compound	space group	method	result
Al3NAs2	P3m1	PBE	mean atomic volume 18.8 Å³ per atom
AlMoPt2	Pmm2	PBEsol	enthalpy of formation -0.54 eV atom⁻¹